{"compound": "amorphous GeSeS (atomic ratio Ge:Se:S = 20:48:32)", "method": "r²SCAN with HSE06's shift", "remark": "a learned potential made the glass", "refractive index n at λ = 1550 nm": 2.394}